DFT results

| Crystal | Space group | Case | Functional | Remark | Result |
|---|---|---|---|---|---|
| MgAu2ZnSn | P3m1 | - | vdW-DF3-opt1 | doubtful | density of states within about 0.2 eV of the Fermi energy 0.273 states/eV per atom |
| MnV₂ | I4/mmm, no. 139 | -1.5% isotropic strain within the (110) plane | MS-B86bl | - | density of states within about 0.2 eV of the Fermi energy 0.478 states/eV per atom; mean Fermi velocity ⟨vF⟩ 5.123 10⁵ m/s; E_strained − E_unstrained 7.648 meV/atom; average in-plane stress (tensile positive) -6.506 GPa |
| Mg2LaZn2 | I4/mmm | -3% biaxial strain in the (110) plane | r²SCAN+SOC | - | density of states within about 0.2 eV of the Fermi energy 0.795 states/eV per atom; average in-plane stress (tensile positive) -3.180 GPa |
| Na2MgSbH | P4/mmm | - | r2SCAN | - | density of states within about 0.2 eV of the Fermi energy 0.125 states/eV per atom |
| In₃CuCo | P3m1, no. 156 | - | r2SCAN | - | density of states within about 0.2 eV of the Fermi energy 0.354 states/eV per atom; free-carrier plasma energy averaged over all directions 4.297 eV; ħω_p,ab 4.703 eV; Drude plasma energy ħω_p along the c axis 3.338 eV; bulk resistivity × MFP, directional mean 16.98 10⁻¹⁶ Ω m²; bulk resistivity × MFP, basal plane 14.46 10⁻¹⁶ Ω m² |
| Cr₃N | P6₃22, no. 182 | -4.5% isotropic strain within the (0001) plane | r²SCAN+rVV10 | - | density of states within about 0.2 eV of the Fermi energy 0.833 states/eV per atom; E_strained − E_unstrained 69.41 meV/atom; average in-plane stress (tensile positive) -26.31 GPa |
| HfBaP₂ | R-3m, no. 166 | - | OFR2 | - | density of states within about 0.2 eV of the Fermi energy 0.156 states/eV per atom; mean Fermi velocity ⟨vF⟩ 5.202 10⁵ m/s |
| BiHgNa₂ | Cmcm, no. 63 | keeping the Na₂AuBi lattice | HSE06 | doubtful | density of states within about 0.2 eV of the Fermi energy 0.347 states/eV per atom |
| MoTiCN | P4mm, no. 99 | - | SOGGA | - | density of states within about 0.2 eV of the Fermi energy 0.516 states/eV per atom |
| AlCu₂ | C2/m, no. 12 | - | r²SCAN+SOC | - | density of states within about 0.2 eV of the Fermi energy 0.240 states/eV per atom |
| AgPtTi | I4mm, no. 107 | - | HSE06 | - | density of states within about 0.2 eV of the Fermi energy 0.306 states/eV per atom; mean Fermi velocity ⟨vF⟩ 5.408 10⁵ m/s; G_VRH 63.08 GPa; polycrystalline Young's modulus (Hill) 167.3 GPa; c11 221.8 GPa; c12 177.9 GPa |
| Co₅IrTa₂ | Amm2, no. 38 | - | rev-vdW-DF2 | - | density of states within about 0.2 eV of the Fermi energy 0.899 states/eV per atom |
| W2VSi2C5 | P3m1 | - | HSE06 | - | density of states within about 0.2 eV of the Fermi energy 0.219 states/eV per atom |
| IrRh₂Sb | I4/mmm, no. 139 | - | WC | - | density of states within about 0.2 eV of the Fermi energy 1.354 states/eV per atom; mean Fermi velocity ⟨vF⟩ 2.432 10⁵ m/s |
| TaHfSi | P4/nmm, no. 129 | - | PBEsol+SOC | - | density of states within about 0.2 eV of the Fermi energy 0.412 states/eV per atom |
| MoTaCN | P-3m1, no. 164 | - | HSE06 | - | density of states within about 0.2 eV of the Fermi energy 0.178 states/eV per atom; G_VRH 240.4 GPa; polycrystalline Young's modulus (Hill) 587.0 GPa; c11 586.5 GPa; c12 205.6 GPa; c13 190.8 GPa |